Relaxed structures from a DFT study of Ti at the Σ3 (112)[1-10] symmetric tilt grain boundary in fcc Ir

They can include metastable forms and reference structures, such as a clean host or a free molecule. Learned potentials proposed many of the starting structures, and made any amorphous part.

A periodic cell (Ir127Ti), relaxed in r2SCAN with the first 16 atoms held:
128
Lattice="5.4376 6.6597 0 -5.4376 6.6597 0 0 0 25.5687" pbc="T T T"
Ir -0.68 1.606 0.54
Ir -3.399 8.266 0.54
Ir -0.68 8.266 0.54
Ir 2.039 8.266 0.54
Ir -4.758 6.097 1.374
Ir -2.039 6.097 1.374
Ir 0.68 6.098 1.374
Ir 3.399 6.097 1.374
Ir -2.039 2.767 24.195
Ir 0.68 2.768 24.195
Ir -2.039 9.427 24.195
Ir 0.68 9.427 24.195
Ir -3.399 4.936 25.029
Ir -0.68 4.936 25.029
Ir 2.039 4.936 25.029
Ir -0.68 11.596 25.029
Ir -0.678 3.861 2.017
Ir 2.04 3.859 2.005
Ir -0.681 10.519 2.005
Ir 2.037 10.52 2.017
Ir 0.683 1.659 2.84
Ir -2.037 8.327 2.846
Ir 0.68 8.319 2.841
Ir 3.4 8.324 2.846
Ir -3.401 6.098 3.697
Ir -0.68 6.098 3.696
Ir 2.037 6.092 3.703
Ir 4.757 6.092 3.703
Ir -2.04 3.881 4.402
Ir 0.668 3.876 4.374
Ir -2.04 10.538 4.401
Ir 0.689 10.536 4.374
Ir -0.678 1.664 5.221
Ir -3.397 8.326 5.219
Ir -0.685 8.326 5.219
Ir 2.034 8.324 5.223
Ir -4.759 6.115 6.041
Ir -2.041 6.088 6.023
Ir 0.677 6.115 6.041
Ir 3.396 6.097 6.044
Ir -0.678 3.875 6.753
Ir 2.042 3.876 6.767
Ir -0.688 10.536 6.769
Ir 2.032 10.535 6.753
Ir 0.694 1.685 7.562
Ir -2.041 8.337 7.579
Ir 0.661 8.345 7.562
Ir 3.396 8.317 7.571
Ir -3.405 6.108 8.39
Ir -0.678 6.109 8.391
Ir 2.042 6.097 8.402
Ir 4.75 6.096 8.402
Ir -2.04 3.888 9.091
Ir 0.678 3.893 9.091
Ti -2.041 10.557 9.11
Ir 0.678 10.554 9.091
Ir -0.682 1.658 9.943
Ir -3.398 8.326 9.934
Ir -0.69 8.325 9.934
Ir 2.032 8.317 9.943
Ir -4.779 6.104 10.772
Ir -2.042 6.119 10.759
Ir 0.695 6.104 10.773
Ir 3.396 6.124 10.767
Ir -0.679 3.882 11.417
Ir 2.046 3.873 11.409
Ir -0.694 10.532 11.409
Ir 2.032 10.542 11.418
Ir 0.67 1.713 12.24
Ir -2.042 8.379 12.231
Ir 0.684 8.372 12.24
Ir 3.396 8.395 12.251
Ir -2.044 5.066 13.32
Ir 0.67 5.074 13.324
Ir 3.394 5.061 13.319
Ir 0.68 11.733 13.325
Ir -3.402 7.23 14.158
Ir -0.683 7.23 14.158
Ir 2.04 7.23 14.162
Ir 4.751 7.23 14.162
Ir -2.042 2.809 14.794
Ir 0.678 2.809 14.79
Ir -2.042 9.465 14.786
Ir 0.677 9.468 14.791
Ir -3.403 5.004 15.623
Ir -0.683 5.005 15.623
Ir 2.035 5.003 15.622
Ir -0.683 11.662 15.622
Ir -4.759 7.233 16.482
Ir -2.041 7.232 16.481
Ir 0.678 7.233 16.482
Ir 3.397 7.232 16.482
Ir -0.682 2.79 17.179
Ir 2.037 2.788 17.178
Ir -0.682 9.448 17.178
Ir 2.037 9.449 17.179
Ir -2.04 5 17.999
Ir 0.678 5 17.999
Ir 3.397 5 17.998
Ir 0.679 11.659 17.999
Ir -3.401 7.21 18.82
Ir -0.681 7.21 18.82
Ir 2.037 7.211 18.82
Ir 4.756 7.211 18.82
Ir -2.041 2.788 19.532
Ir 0.679 2.787 19.531
Ir -2.041 9.447 19.531
Ir 0.678 9.447 19.531
Ir -3.401 4.999 20.352
Ir -0.681 4.999 20.352
Ir 2.038 4.999 20.351
Ir -0.682 11.659 20.352
Ir -4.759 7.21 21.173
Ir -2.04 7.21 21.172
Ir 0.679 7.21 21.173
Ir 3.397 7.21 21.172
Ir -0.681 2.766 21.87
Ir 2.038 2.766 21.87
Ir -0.682 9.426 21.87
Ir 2.038 9.426 21.87
Ir -2.038 4.994 22.727
Ir 0.681 4.995 22.727
Ir 3.4 4.994 22.727
Ir 0.681 11.654 22.727
Ir -3.399 7.191 23.558
Ir -0.68 7.191 23.558
Ir 2.039 7.191 23.559
Ir 4.757 7.191 23.559

A periodic cell (Ir127Ti), relaxed in r2SCAN with the first 16 atoms held:
128
Lattice="5.4376 6.6597 0 -5.4376 6.6597 0 0 0 25.5687" pbc="T T T"
Ir -0.68 1.606 0.54
Ir -3.399 8.266 0.54
Ir -0.68 8.266 0.54
Ir 2.039 8.266 0.54
Ir -4.758 6.097 1.374
Ir -2.039 6.097 1.374
Ir 0.68 6.098 1.374
Ir 3.399 6.097 1.374
Ir -2.039 2.767 24.195
Ir 0.68 2.768 24.195
Ir -2.039 9.427 24.195
Ir 0.68 9.427 24.195
Ir -3.399 4.936 25.029
Ir -0.68 4.936 25.029
Ir 2.039 4.936 25.029
Ir -0.68 11.596 25.029
Ir -0.68 3.858 2.024
Ir 2.039 3.859 2.013
Ir -0.68 10.519 2.008
Ir 2.038 10.519 2.013
Ir 0.681 1.659 2.842
Ir -2.037 8.32 2.842
Ir 0.681 8.32 2.842
Ir 3.4 8.319 2.842
Ir -3.403 6.091 3.696
Ir -0.681 6.092 3.695
Ir 2.039 6.092 3.697
Ir 4.756 6.087 3.698
Ir -2.043 3.874 4.401
Ir 0.68 3.874 4.402
Ir -2.038 10.532 4.395
Ir 0.675 10.532 4.396
Ir -0.682 1.662 5.22
Ir -3.399 8.318 5.217
Ir -0.682 8.324 5.224
Ir 2.036 8.318 5.217
Ir -4.761 6.103 6.038
Ir -2.044 6.109 6.031
Ir 0.68 6.109 6.03
Ir 3.397 6.103 6.038
Ir 2.028 3.873 6.733
Ir 2.045 10.533 6.733
Ir -0.682 3.877 6.759
Ir -0.681 10.535 6.768
Ir 0.68 1.656 7.567
Ir -2.04 8.321 7.567
Ir 0.675 8.321 7.567
Ir 3.393 8.316 7.567
Ir -3.404 6.103 8.394
Ir -0.682 6.079 8.374
Ir 2.038 6.103 8.395
Ir 4.755 6.087 8.406
Ir -2.049 3.883 9.088
Ir 0.684 3.884 9.087
Ir -2.031 10.544 9.139
Ir 0.665 10.544 9.139
Ir -0.686 1.654 9.947
Ir -3.387 8.337 9.936
Ir -0.686 8.317 9.929
Ir 2.018 8.336 9.937
Ir -4.768 6.12 10.763
Ir -2.041 6.112 10.756
Ir 0.675 6.112 10.756
Ir 3.403 6.12 10.763
Ir -0.683 3.885 11.42
Ir 2.017 3.876 11.425
Ir 2.054 10.536 11.426
Ti -0.683 10.498 11.484
Ir 0.676 1.715 12.245
Ir -2.06 8.364 12.219
Ir 0.692 8.362 12.218
Ir 3.394 8.375 12.245
Ir -2.055 5.072 13.324
Ir 0.685 5.072 13.323
Ir 3.41 5.082 13.317
Ir 0.659 11.742 13.317
Ir -0.683 7.238 14.145
Ir -3.394 7.245 14.174
Ir 2.027 7.245 14.174
Ir 4.754 7.227 14.159
Ir -2.042 2.817 14.793
Ir 0.677 2.817 14.792
Ir -2.038 9.476 14.777
Ir 0.673 9.476 14.777
Ir -3.394 5.01 15.633
Ir -0.684 5.011 15.62
Ir 2.026 5.011 15.634
Ir -0.684 11.664 15.614
Ir -4.759 7.238 16.484
Ir -2.039 7.241 16.486
Ir 0.674 7.241 16.485
Ir 3.394 7.238 16.484
Ir -0.683 2.793 17.176
Ir 2.039 2.793 17.177
Ir -0.683 9.457 17.175
Ir 2.033 9.453 17.177
Ir -2.043 5.003 17.997
Ir 0.679 5.004 17.997
Ir 3.397 5.004 18
Ir 0.677 11.663 18
Ir -3.401 7.214 18.822
Ir -0.682 7.215 18.824
Ir 2.037 7.214 18.822
Ir 4.756 7.214 18.818
Ir -2.04 2.791 19.531
Ir 0.678 2.79 19.53
Ir -2.04 9.45 19.531
Ir 0.677 9.45 19.531
Ir -0.682 5.001 20.347
Ir -3.4 5.001 20.353
Ir 2.036 5.001 20.352
Ir -0.682 11.661 20.352
Ir -4.759 7.212 21.172
Ir -2.041 7.212 21.173
Ir 0.678 7.212 21.173
Ir 3.397 7.211 21.172
Ir -0.681 2.768 21.869
Ir 2.038 2.768 21.87
Ir -0.681 9.427 21.871
Ir 2.037 9.427 21.869
Ir -2.039 4.995 22.727
Ir 0.681 4.995 22.727
Ir 3.399 4.995 22.727
Ir 0.681 11.655 22.726
Ir -3.4 7.192 23.559
Ir -0.681 7.192 23.559
Ir 2.039 7.192 23.559
Ir 4.757 7.192 23.558

A periodic cell (Ir127Ti), relaxed in r2SCAN with the first 16 atoms held:
128
Lattice="5.4376 6.6597 0 -5.4376 6.6597 0 0 0 25.5687" pbc="T T T"
Ir -0.68 1.606 0.54
Ir -3.399 8.266 0.54
Ir -0.68 8.266 0.54
Ir 2.039 8.266 0.54
Ir -4.758 6.097 1.374
Ir -2.039 6.097 1.374
Ir 0.68 6.098 1.374
Ir 3.399 6.097 1.374
Ir -2.039 2.767 24.195
Ir 0.68 2.768 24.195
Ir -2.039 9.427 24.195
Ir 0.68 9.427 24.195
Ir -3.399 4.936 25.029
Ir -0.68 4.936 25.029
Ir 2.039 4.936 25.029
Ir -0.68 11.596 25.029
Ir -0.68 3.862 2.009
Ir 2.039 3.862 2.007
Ir -0.68 10.518 2.005
Ir 2.037 10.521 2.007
Ir 0.683 1.663 2.842
Ir -2.037 8.324 2.839
Ir 0.681 8.325 2.839
Ir 3.4 8.323 2.841
Ir -3.399 6.095 3.698
Ir -0.681 6.101 3.702
Ir 2.036 6.095 3.698
Ir 4.756 6.1 3.702
Ir -2.039 3.883 4.39
Ir 0.677 3.883 4.39
Ir -2.04 10.539 4.396
Ir 0.678 10.54 4.397
Ir -0.681 1.671 5.219
Ir -3.407 8.332 5.198
Ir -0.681 8.33 5.221
Ir 2.044 8.331 5.198
Ir -4.755 6.117 6.04
Ir -2.038 6.119 6.034
Ir 0.675 6.118 6.034
Ir 3.392 6.117 6.041
Ir -0.682 3.864 6.743
Ir 2.036 3.885 6.748
Ir 2.039 10.544 6.748
Ir -0.682 10.533 6.759
Ir 0.681 1.671 7.566
Ir -2.037 8.329 7.584
Ir 0.672 8.329 7.584
Ir 3.393 8.33 7.567
Ir -3.379 6.142 8.387
Ir -0.683 6.138 8.418
Ir 2.016 6.142 8.388
Ir 4.756 6.121 8.399
Ir -2.044 3.907 9.083
Ir 0.68 3.907 9.083
Ir -2.036 10.552 9.086
Ir 0.672 10.551 9.087
Ir -0.685 1.676 9.946
Ir -3.393 8.335 9.947
Ir 2.023 8.335 9.947
Ti -0.685 8.329 9.973
Ir -4.754 6.144 10.772
Ir -2.044 6.139 10.76
Ir 0.679 6.139 10.76
Ir 3.391 6.144 10.771
Ir -0.683 3.899 11.397
Ir 2.056 3.884 11.409
Ir 2.015 10.543 11.408
Ir -0.683 10.571 11.389
Ir 0.68 1.735 12.245
Ir -2.049 8.426 12.242
Ir 0.684 8.425 12.243
Ir 3.392 8.394 12.245
Ir 3.395 5.048 13.329
Ir -2.042 5.053 13.316
Ir 0.674 5.053 13.316
Ir 0.674 11.707 13.329
Ir -0.683 7.228 14.132
Ir 4.755 7.215 14.15
Ir -3.403 7.214 14.157
Ir 2.037 7.213 14.156
Ir -2.043 2.796 14.793
Ir 0.678 2.796 14.793
Ir -2.042 9.46 14.81
Ir 0.677 9.459 14.811
Ir -3.399 4.991 15.627
Ir -0.685 4.999 15.62
Ir 2.03 4.991 15.627
Ir -0.684 11.655 15.627
Ir -4.759 7.224 16.476
Ir -2.04 7.226 16.474
Ir 0.677 7.226 16.474
Ir 3.395 7.224 16.476
Ir -0.682 2.781 17.178
Ir 2.035 2.781 17.181
Ir -0.682 9.44 17.188
Ir 2.038 9.44 17.181
Ir -2.041 4.994 17.998
Ir 0.678 4.994 17.998
Ir 3.396 4.994 18.001
Ir 0.678 11.653 18.001
Ir -3.401 7.206 18.816
Ir -0.682 7.205 18.816
Ir 2.037 7.207 18.816
Ir 4.756 7.206 18.815
Ir -2.039 2.782 19.533
Ir 0.677 2.782 19.533
Ir -2.041 9.441 19.533
Ir 0.679 9.441 19.533
Ir -0.682 4.994 20.35
Ir -3.4 4.995 20.352
Ir 2.036 4.995 20.352
Ir -0.682 11.655 20.352
Ir -4.759 7.207 21.169
Ir -2.04 7.207 21.171
Ir 0.679 7.207 21.171
Ir 3.397 7.207 21.17
Ir -0.681 2.764 21.872
Ir 2.037 2.763 21.871
Ir -0.681 9.423 21.87
Ir 2.038 9.423 21.871
Ir -2.039 4.993 22.727
Ir 0.681 4.994 22.727
Ir 3.399 4.993 22.727
Ir 0.68 11.653 22.726
Ir -3.399 7.191 23.557
Ir -0.68 7.191 23.559
Ir 2.038 7.19 23.557
Ir 4.757 7.191 23.558

A periodic cell (Ir127Ti), relaxed in r2SCAN with the first 16 atoms held:
128
Lattice="5.4376 6.6597 0 -5.4376 6.6597 0 0 0 25.5687" pbc="T T T"
Ir -0.68 1.606 0.54
Ir -3.399 8.266 0.54
Ir -0.68 8.266 0.54
Ir 2.039 8.266 0.54
Ir -4.758 6.097 1.374
Ir -2.039 6.097 1.374
Ir 0.68 6.098 1.374
Ir 3.399 6.097 1.374
Ir -2.039 2.767 24.195
Ir 0.68 2.768 24.195
Ir -2.039 9.427 24.195
Ir 0.68 9.427 24.195
Ir -3.399 4.936 25.029
Ir -0.68 4.936 25.029
Ir 2.039 4.936 25.029
Ir -0.68 11.596 25.029
Ir -0.681 3.863 2.009
Ir 2.039 3.863 2.007
Ir -0.68 10.523 2.007
Ir 2.039 10.522 2.009
Ir 0.68 1.669 2.84
Ir -2.037 8.329 2.837
Ir 0.684 8.329 2.84
Ir 3.401 8.324 2.839
Ir -3.402 6.104 3.698
Ir -0.679 6.104 3.699
Ir 2.041 6.104 3.695
Ir 4.754 6.104 3.695
Ir -2.04 3.886 4.392
Ir 0.681 3.887 4.389
Ir 0.677 10.547 4.39
Ir -2.04 10.55 4.396
Ir -0.681 1.678 5.221
Ir -3.4 8.342 5.213
Ir -0.681 8.342 5.212
Ir 2.038 8.338 5.221
Ir -4.747 6.129 6.01
Ir -2.041 6.133 6.033
Ir 0.666 6.128 6.01
Ir 3.397 6.13 6.042
Ir -0.678 3.894 6.746
Ir 2.043 3.898 6.744
Ir -0.686 10.558 6.744
Ir 2.035 10.554 6.746
Ir 0.676 1.685 7.572
Ir -2.041 8.332 7.565
Ir 0.68 8.344 7.573
Ir 3.397 8.335 7.579
Ir -3.406 6.139 8.376
Ir -0.677 6.139 8.377
Ir 2.053 6.138 8.407
Ir 4.74 6.137 8.408
Ir -2.042 3.923 9.077
Ir 0.698 3.944 9.073
Ir -2.041 10.593 9.093
Ir 0.658 10.604 9.073
Ir -0.688 1.684 9.947
Ir -3.407 8.35 9.941
Ir 2.038 8.344 9.948
Ir -0.682 8.35 9.94
Ir -4.769 6.141 10.748
Ir 0.686 6.14 10.749
Ir -2.042 6.155 10.781
Ti 3.396 6.221 10.898
Ir -0.673 3.922 11.387
Ir 2.03 3.909 11.394
Ir -0.678 10.568 11.394
Ir 2.027 10.581 11.387
Ir 0.661 1.732 12.246
Ir -2.042 8.407 12.24
Ir 0.692 8.391 12.246
Ir 3.395 8.471 12.268
Ir -2.043 5.031 13.322
Ir 0.686 5.029 13.325
Ir 0.666 11.689 13.325
Ir 3.394 4.986 13.353
Ir -3.402 7.2 14.143
Ir -0.683 7.2 14.143
Ir 2.044 7.188 14.128
Ir 4.746 7.188 14.128
Ir -2.041 2.777 14.822
Ir 0.676 2.771 14.8
Ir -2.042 9.41 14.828
Ir 0.678 9.432 14.8
Ir -3.405 4.977 15.623
Ir -0.682 4.977 15.623
Ir 2.034 4.971 15.636
Ir -0.683 11.63 15.636
Ir -4.762 7.205 16.474
Ir -2.041 7.203 16.476
Ir 0.68 7.206 16.473
Ir 3.397 7.207 16.466
Ir -0.68 2.763 17.186
Ir 2.036 2.762 17.189
Ir -0.681 9.421 17.189
Ir 2.035 9.423 17.185
Ir -2.041 4.979 18
Ir 0.676 4.978 18.005
Ir 3.397 4.978 18.003
Ir 0.68 11.638 18.006
Ir -3.401 7.192 18.815
Ir -0.681 7.192 18.815
Ir 2.037 7.192 18.814
Ir 4.755 7.191 18.814
Ir -2.04 2.769 19.535
Ir 0.678 2.769 19.538
Ir -2.041 9.429 19.537
Ir 0.679 9.429 19.538
Ir -3.4 4.984 20.352
Ir -0.682 4.985 20.352
Ir 2.038 4.985 20.353
Ir -0.682 11.645 20.353
Ir -4.759 7.199 21.17
Ir -2.04 7.199 21.169
Ir 0.679 7.199 21.17
Ir 3.398 7.199 21.169
Ir -0.682 2.756 21.873
Ir 2.037 2.756 21.873
Ir -0.681 9.415 21.873
Ir 2.038 9.416 21.873
Ir -2.039 4.989 22.727
Ir 0.679 4.988 22.727
Ir 3.399 4.989 22.727
Ir 0.681 11.648 22.727
Ir -3.4 7.188 23.558
Ir -0.68 7.189 23.558
Ir 2.039 7.188 23.558
Ir 4.757 7.188 23.558

A periodic cell (Ir127Ti), relaxed in r2SCAN with the first 16 atoms held:
128
Lattice="5.4376 6.6597 0 -5.4376 6.6597 0 0 0 25.5687" pbc="T T T"
Ir -0.68 1.606 0.54
Ir -3.399 8.266 0.54
Ir -0.68 8.266 0.54
Ir 2.039 8.266 0.54
Ir -4.758 6.097 1.374
Ir -2.039 6.097 1.374
Ir 0.68 6.098 1.374
Ir 3.399 6.097 1.374
Ir -2.039 2.767 24.195
Ir 0.68 2.768 24.195
Ir -2.039 9.427 24.195
Ir 0.68 9.427 24.195
Ir -3.399 4.936 25.029
Ir -0.68 4.936 25.029
Ir 2.039 4.936 25.029
Ir -0.68 11.596 25.029
Ir -0.679 3.86 2.009
Ir 2.04 3.859 2.008
Ir -0.681 10.52 2.008
Ir 2.037 10.52 2.009
Ir 0.681 1.661 2.841
Ir -2.037 8.322 2.839
Ir 0.682 8.321 2.841
Ir 3.4 8.323 2.845
Ir -3.399 6.094 3.697
Ir -0.682 6.095 3.697
Ir 2.04 6.095 3.698
Ir 4.754 6.096 3.698
Ir -2.04 3.878 4.389
Ir 0.679 3.879 4.389
Ir -2.041 10.536 4.389
Ir 0.677 10.539 4.389
Ir -0.678 1.665 5.218
Ir -3.398 8.327 5.213
Ir -0.684 8.328 5.213
Ir 2.034 8.325 5.218
Ir -4.761 6.111 6.031
Ir -2.041 6.116 6.036
Ir 0.678 6.11 6.031
Ir 3.397 6.111 6.041
Ir -0.682 3.881 6.737
Ir 2.037 10.54 6.738
Ir 2.037 3.876 6.751
Ir -0.682 10.536 6.751
Ir 0.667 1.665 7.548
Ir 0.686 8.325 7.548
Ir -2.042 8.327 7.568
Ir 3.396 8.328 7.564
Ir -3.396 6.117 8.389
Ir -0.688 6.117 8.389
Ir 2.031 6.117 8.392
Ir 4.761 6.117 8.392
Ir -2.042 3.877 9.068
Ir 0.676 3.896 9.081
Ir -2.042 10.549 9.095
Ir 0.678 10.556 9.08
Ir -0.682 1.677 9.942
Ir 2.03 8.336 9.942
Ir -3.403 8.323 9.959
Ir -0.687 8.324 9.96
Ir -2.042 6.134 10.742
Ir 3.396 6.135 10.771
Ir -4.74 6.163 10.772
Ir 0.657 6.164 10.771
Ir -0.683 3.903 11.403
Ir 2.043 3.892 11.4
Ir -0.692 10.552 11.399
Ir 2.034 10.563 11.403
Ir 0.664 1.741 12.244
Ir 0.688 8.402 12.244
Ir 3.395 8.392 12.247
Ti -2.043 8.407 12.293
Ir 3.394 5.031 13.329
Ir -2.044 5.091 13.311
Ir 0.678 5.057 13.321
Ir 0.671 11.717 13.321
Ir -3.418 7.231 14.147
Ir -0.669 7.23 14.146
Ir 2.03 7.22 14.156
Ir 4.758 7.22 14.156
Ir -2.042 2.805 14.787
Ir 0.678 2.803 14.792
Ir 0.675 9.463 14.792
Ir -2.042 9.473 14.861
Ir -3.397 5 15.625
Ir -0.691 5 15.625
Ir 2.031 4.997 15.63
Ir -0.681 11.657 15.63
Ir -4.766 7.23 16.497
Ir -2.041 7.237 16.467
Ir 0.682 7.231 16.497
Ir 3.396 7.228 16.479
Ir -0.685 2.786 17.178
Ir 2.027 2.778 17.198
Ir -0.673 9.438 17.199
Ir 2.039 9.446 17.178
Ir -2.041 4.999 17.999
Ir 0.674 4.995 18.003
Ir 3.396 4.996 18.002
Ir 0.681 11.655 18.003
Ir -3.399 7.208 18.822
Ir -0.684 7.208 18.823
Ir 2.036 7.209 18.818
Ir 4.756 7.209 18.818
Ir -2.041 2.784 19.536
Ir 0.675 2.785 19.539
Ir -2.041 9.444 19.54
Ir 0.681 9.445 19.538
Ir -3.4 4.996 20.353
Ir -0.683 4.997 20.353
Ir 2.037 4.997 20.353
Ir -0.682 11.657 20.353
Ir -4.76 7.208 21.174
Ir -2.041 7.208 21.175
Ir 0.679 7.208 21.174
Ir 3.397 7.208 21.168
Ir -0.683 2.764 21.874
Ir 2.037 2.765 21.872
Ir -0.68 9.425 21.872
Ir 2.039 9.423 21.874
Ir -2.039 4.994 22.728
Ir 0.68 4.993 22.728
Ir 3.399 4.995 22.727
Ir 0.68 11.653 22.728
Ir -3.399 7.191 23.559
Ir -0.68 7.191 23.56
Ir 2.038 7.191 23.559
Ir 4.757 7.191 23.56

A slab (Ir127Ti), relaxed in r2SCAN with the first 16 atoms held:
128
Lattice="5.4376 6.6597 0 -5.4376 6.6597 0 0 0 37.24" pbc="T T F"
Ir -2.042 2.775 17.245
Ir 0.677 2.776 17.245
Ir -2.042 9.435 17.245
Ir 0.677 9.435 17.245
Ir -3.402 4.942 18.081
Ir -0.683 4.942 18.081
Ir 2.036 4.942 18.081
Ir -0.683 11.602 18.081
Ir -0.683 1.612 19.157
Ir -3.402 8.273 19.157
Ir -0.683 8.272 19.157
Ir 2.036 8.272 19.157
Ir -4.761 6.105 19.993
Ir -2.042 6.105 19.993
Ir 0.677 6.106 19.993
Ir 3.396 6.105 19.993
Ir -2.045 5.099 6.495
Ir 0.674 5.099 6.495
Ir 3.393 5.099 6.495
Ir 0.674 11.759 6.495
Ir -3.404 7.229 7.211
Ir -0.685 7.229 7.211
Ir 2.034 7.229 7.211
Ir 4.752 7.229 7.211
Ir -2.045 2.769 7.837
Ir 0.674 2.769 7.837
Ir -2.045 9.428 7.837
Ir 0.674 9.429 7.837
Ir -3.405 4.985 8.716
Ir -0.686 4.985 8.716
Ir 2.033 4.985 8.716
Ir -0.686 11.645 8.716
Ir -4.764 7.243 9.529
Ir -2.045 7.243 9.529
Ir 0.674 7.243 9.529
Ir 3.392 7.243 9.529
Ir -0.685 2.787 10.232
Ir 2.033 2.787 10.233
Ir -0.685 9.447 10.232
Ir 2.034 9.447 10.233
Ir -2.044 4.993 11.042
Ir 0.675 4.993 11.042
Ir 3.394 4.993 11.042
Ir 0.675 11.652 11.042
Ir -3.403 7.212 11.854
Ir -0.684 7.212 11.855
Ir 2.034 7.212 11.854
Ir 4.753 7.212 11.854
Ir -2.043 2.788 12.585
Ir 0.676 2.788 12.585
Ir -2.043 9.448 12.586
Ir 0.676 9.448 12.586
Ir -3.404 5.007 13.41
Ir -0.685 5.007 13.409
Ir 2.034 5.007 13.41
Ir -0.685 11.667 13.409
Ir -4.761 7.216 14.216
Ir -2.042 7.216 14.217
Ir 0.677 7.216 14.217
Ir 3.395 7.216 14.216
Ir -0.683 2.772 14.918
Ir 2.035 2.772 14.918
Ir -0.683 9.432 14.918
Ir 2.036 9.432 14.918
Ir -2.042 5.004 15.782
Ir 0.677 5.005 15.782
Ir 3.396 5.004 15.782
Ir 0.677 11.664 15.782
Ir -3.402 7.197 16.611
Ir -0.683 7.197 16.61
Ir 2.036 7.197 16.611
Ir 4.755 7.197 16.608
Ir -0.683 3.868 20.625
Ir 2.037 3.868 20.625
Ir -0.683 10.526 20.623
Ir 2.035 10.527 20.625
Ir 0.679 1.674 21.458
Ir -2.041 8.335 21.453
Ir 0.676 8.334 21.452
Ir 3.394 8.333 21.458
Ir -3.4 6.1 22.318
Ir -0.683 6.107 22.322
Ir 2.033 6.101 22.319
Ir 4.755 6.106 22.324
Ir -2.041 3.89 23.019
Ir 0.675 3.89 23.019
Ir -2.042 10.546 23.021
Ir 0.677 10.546 23.021
Ir -0.685 1.68 23.833
Ir -3.409 8.34 23.809
Ir -0.685 8.339 23.834
Ir 2.039 8.34 23.81
Ir -4.757 6.119 24.657
Ir -2.039 6.121 24.654
Ir 0.672 6.121 24.654
Ir 3.39 6.12 24.657
Ir -0.684 3.867 25.374
Ir 2.038 3.885 25.387
Ir -0.684 10.533 25.392
Ir 2.033 10.544 25.387
Ir 0.675 1.663 26.198
Ir -2.04 8.326 26.202
Ir 0.672 8.325 26.201
Ir 3.394 8.323 26.198
Ir -3.38 6.144 27.002
Ir -0.685 6.137 27.032
Ir 2.011 6.144 27.002
Ir 4.753 6.119 27.009
Ir -2.046 3.918 27.702
Ir 0.676 3.918 27.702
Ir -2.036 10.562 27.715
Ir 0.666 10.562 27.714
Ir -0.684 1.662 28.524
Ir -3.386 8.32 28.526
Ir 2.016 8.321 28.526
Ti -0.685 8.355 28.57
Ir -4.748 6.098 29.387
Ir -2.05 6.094 29.383
Ir 0.681 6.095 29.384
Ir 3.379 6.099 29.386
Ir -0.684 3.901 30.01
Ir 2.06 3.873 30.035
Ir 2.009 10.533 30.035
Ir -0.684 10.564 30.046
Ir 0.664 1.762 30.735
Ir -2.022 8.415 30.732
Ir 0.654 8.414 30.733
Ir 3.405 8.422 30.734
